With r²SCAN, we obtain for CuGePSe [R3m] an atomic volume of 20.3 Å3/atom. With r2SCAN+rVV10, we obtain for monoclinic YZn$_3$GaBi$_4$ [P2$_1$/c, No. 14] an atomic volume of 25.5 Å3/atom. Calculations on Al2ZrN3 [P63mc] with r²SCAN yield an atomic volume of 11.2 Å3/atom. With r²SCAN, we obtain for cubic Zr$_3$FeCo$_8$Al$_4$ [Pm$\bar{3}$m, No. 221] an atomic volume of 13.2 Å3/atom. Calculations on monoclinic SiSe (silicon monoselenide) [P2$_1$/c, No. 14] with r2SCAN+rVV10 yield an atomic volume of 24.5 Å3/atom. Calculations on NiAl2ZrN4 [Pm] with r²SCAN yield an atomic volume of 10.7 Å3/atom. With r2SCAN+rVV10, we obtain for tetragonal Pd$_4$Ag$_2$Hg$_8$Cd$_4$S$_3$ [P$\bar{4}$m2, No. 115] an atomic volume of 21.1 Å3/atom. Calculations on trigonal Ni$_2$BeAlAs [P3m1, No. 156] with r²SCAN yield an atomic volume of 12.3 Å3/atom. Calculations on trigonal RbFeMo$_2$O$_8$ (rubidium iron molybdate) [P$\bar{3}$, No. 147] with r2SCAN+U yield an atomic volume of 17.2 Å3/atom. Calculations on monoclinic Y$_6$CrGe [P2$_1$/m, No. 11] with r²SCAN yield an atomic volume of 28.9 Å3/atom. Calculations on orthorhombic In$_3$Al$_2$N$_5$ [Cmc2$_1$, No. 36] with r²SCAN yield an atomic volume of 13.2 Å3/atom. Calculations on hexagonal Ru$_7$C [P6$_3$/mmc, No. 194] with r²SCAN yield an atomic volume of 12.6 Å3/atom. Calculations on orthorhombic Cs$_4$CuGaPo$_4$ [I222, No. 23] with r2SCAN+rVV10 yield an atomic volume of 44.4 Å3/atom. With r²SCAN, we obtain for triclinic HfFeCu$_2$ [P$\bar{1}$, No. 2] an atomic volume of 13.7 Å3/atom. With r²SCAN, we obtain for Ta7B2 [Pmc21] an atomic volume of 15.0 Å3/atom. With r²SCAN, we obtain for CuHf2O5 [P-1] an atomic volume of 11.2 Å3/atom.